compound & space group & method & result & experiment \\
\hline
Cs$_{3}$ScICl$_{5}$ & #9 & r2SCAN+rVV10 & density 3.52 g/cm³; energy above competing phases 32 meV/atom; cohesive energy 3.79 eV/atom & - \\
Chevrel-phase LaMo$_{6}$Se$_{8}$ & - & r2SCAN meta-GGA & density 7.00 g/cm³; energy above competing phases -16 meV/atom; cohesive energy 4.76 eV/atom; states at Fermi level 0.51 per eV per atom & - \\
TaO(AsO$_{4}$) & #85 & DFT (PBEsol) & density 6.40 g/cm³ & - \\
CaRh2Ge2 & I4/mmm & r2SCAN meta-GGA & density 7.27 g/cm³; energy above competing phases -109 meV/atom; cohesive energy 5.01 eV/atom; states at Fermi level 0.27 per eV per atom & - \\
Au$_{2}$Be & #139 & DFT (PBE) & density 15.25 g/cm³; energy above competing phases -44 meV/atom; cohesive energy 3.41 eV/atom; states at Fermi level 0.25 per eV per atom & - \\
Zr2Bi2P & P-3m1 & DFT (PBE) & density 8.00 g/cm³; energy above competing phases 61 meV/atom; cohesive energy 4.93 eV/atom; states at Fermi level 0.57 per eV per atom & - \\
NaAlH4 & I41/a & r2SCAN meta-GGA & density 1.32 g/cm³; energy above competing phases -14 meV/atom; cohesive energy 2.54 eV/atom & density 1.28 g/cm³ (tetragonal) \\
CeTaC$_{2}$ & #12 & r2SCAN meta-GGA & density 10.02 g/cm³; energy above competing phases -7 meV/atom; cohesive energy 7.34 eV/atom; states at Fermi level 0.57 per eV per atom & - \\